Calculated properties

compound, system, functional, remark, Si···F separation of the attacked centre and the guest molecule's F [Å]
OSG (SiCOH) with one methyl group per Si atom (modeled as Si22C22O33H66), "reaction Si-CH3 + HF → Si-F + CH4 of one molecule with one Si-CH3 bond, once the molecule has reacted with one 1.84 Å bond taken as typical, where the attacked silicon was bonded to 3 O and 1 C and the departing carbon to 3 H and 1 Si, making angles of 110°, 111° and 112° with the bond", r²SCAN+rVV10, the glass is a bond-switching model, 1.59
amorphous organosilicate dielectric (SiCOH) averaging 0.67 methyl groups per silicon atom (simulated as Si27C18O45H54), "reaction Si-CH3 + HF → Si-F + CH4 of one molecule with one Si-CH3 bond, once the molecule has reacted with one 1.83 Å bond taken as typical, where the attacked silicon was bonded to 3 O and 1 C and the departing carbon to 3 H and 1 Si, making angles of 108°, 111° and 113° with the bond", r²SCAN+rVV10, the glass is a bond-switching model, 1.58
organosilicate glass (SiCOH) with CH3/Si = 1/3 (Si30C10O55H30 model), "reaction Si-CH3 + HF → Si-F + CH4 of one molecule with one Si-CH3 bond, once the molecule has reacted with one 1.83 Å bond taken as typical, where the attacked silicon was bonded to 3 O and 1 C and the departing carbon to 3 H and 1 Si, making angles of 110°, 110° and 112° with the bond", r²SCAN+rVV10, the glass is a bond-switching model, 1.58